DFT results

When BaF8Sr3 (Pm-3m, #221) is calculated with PBE, the direction-averaged hole mass m_h (harmonic mean) is 2.785 mₑ.

When BiLi2NbO6 (R-3, #148) is calculated with PBE, the direction-averaged hole mass m_h (harmonic mean) is 2.038 mₑ.

When MoSSe (Cm, #8) is calculated with r2SCAN+D3(BJ), the direction-averaged hole mass m_h (harmonic mean) is 0.820 mₑ.

When AlGaIn2S6 (P1, #1) is calculated with PBE+D3(BJ) (remark: doubtful), the direction-averaged hole mass m_h (harmonic mean) is 0.934 mₑ.

When a sheet of γ-GaSe (R3m) (3 layers) is calculated with r2SCAN+D3(BJ), the direction-averaged hole mass m_h (harmonic mean) is 2.718 mₑ.

When As4S3Se3 (Cm, #8) is calculated with PBE+D3(BJ), the direction-averaged hole mass m_h (harmonic mean) is 0.361 mₑ.

We ran PBE+D3 on Cd8S7SeTe4Zn4 (P1, #1) and found that its direction-averaged hole mass m_h (harmonic mean) is 0.289 mₑ.

We ran SCAN on a sheet of SnGeS4 and found that its direction-averaged hole mass m_h (harmonic mean) is 0.457 mₑ.